DFT results

## Ni2Pd (Immm), (011) surface
r²SCAN results
electron work function: 4.48 eV

## SbTe2 (P-3m1)
vdW-DF-cx results
density: 6.70 g/cm^3
E_hull (compound itself excluded from the hull): 53 meV atom⁻¹
total density of states (TDOS) at EF: 0.65 per eV per atom

## STeTl (P21/c), carriers: holes
HSE06 results
hole mass mh along the lowest-mass direction with the HSE06 hybrid functional: 0.24 m0
maximum effective mass of holes over all directions with the HSE06 hybrid functional: 0.53 m0
assured hole DOS mass mdh calculated with the HSE06 hybrid functional: 0.33 m0
Nv*K* for holes (HSE06): 1.0
assured hole Fermi surface complexity factor (HSE06): 1.0
smallest HSE06 direct gap between the top two valence bands near the band edge: 0.40 eV

## Sr2(O2)F2 (C2/m)
the study of doping limits (r2SCAN, against HSE06's band edges) results
p-type doping limit above the VBM: -0.12 eV
n-type pinning energy below the CBM: 3.63 eV
min(n-type doping limit below CBM, p-type doping limit above VBM): -0.12 eV